Computed values

Formula  Case  Functional  Remark  Interatomic Cl-Zn distance in the activated complex (bond made by the reaction) [Å]  Interatomic Ge-F distance in the activated complex (bond made by the reaction) [Å]  Germanium-chlorine distance in the transition-state geometry, for the bond that breaks [Å]  Fluorine-zinc distance in the transition-state geometry, for the bond that breaks [Å]  Lower bound on ν‡, the imaginary frequency at the saddle point [cm⁻¹]
fluorinated (10-10)-oriented wurtzite ZnO, fluorine areal density 11.9×10¹⁴ cm⁻²  ligand transfer F* + GeCl4 → Cl* + GeFCl3, which hands Cl to a top Zn atom (originally bonded to 4 F and 1 O), 1.34 nm² supercell  r²SCAN+rVV10  the surface is metastable, as it has a lower form  2.47  2.09  2.26  2.55  37